Computed values

MgZr2Al (P4/mmm) by DFT (r2SCAN) → softest optical mode frequency at q = 0 (negative if unstable) 157.3 1/cm, phonon-limited basal-plane resistivity at 300 K 29.17 μΩ·cm, ρ_c (phonon-limited, 300 K) 58.67 μΩ·cm, total EPC strength λ 0.552, electron mean free path at 300 K 3.804 nm
Mg₃CaH₄P₄ (P2) by MACE-MPA-0 (machine-learned potential) (remark: doubtful: it relaxed to a cell whose proportions differ from the given one's by over 8%) → softest optical mode frequency at q = 0 (negative if unstable) 85.10 1/cm
Hf₂CAs (R3m) by PET-MAD-S 1.6 (machine-learned potential) → softest optical mode frequency at q = 0 (negative if unstable) 134.2 1/cm
Al₄CuAg₃ (P4/mmm) by PET-OMAD-S (machine-learned potential) → softest optical mode frequency at q = 0 (negative if unstable) 50.10 1/cm
GaZr₂N (R3̄m) by PET-OMat-S (machine-learned potential) → softest optical mode frequency at q = 0 (negative if unstable) 118.0 1/cm
germanium ditelluride (P2₁/c), constrained to the SiTe₂ lattice by rVV10 → softest optical mode frequency at q = 0 (negative if unstable) 22.73 1/cm
orthorhombic lanthanum indate, -0.75% strain applied along the [100] axis by DFT (r2SCAN) → softest optical mode frequency at q = 0 (negative if unstable) 74.70 1/cm, average high-frequency dielectric constant 4.474, n_avg (long-wavelength limit, mean over directions) 2.115
ordered AlP₀.₇₅Sb₀.₂₅ (R3m), -1.2% strain applied along the [0001] axis by DFT-PBEsol → softest optical mode frequency at q = 0 (negative if unstable) 50.74 1/cm, isotropic average of the lattice thermal conductivity tensor at 300 K 23.00 W/(m K), κ_lat ⊥ c at 300 K 30.15 W/(m K), direction-averaged lattice contribution to the thermal conductivity at 300 K with every element isotopically pure 23.19 W/(m K)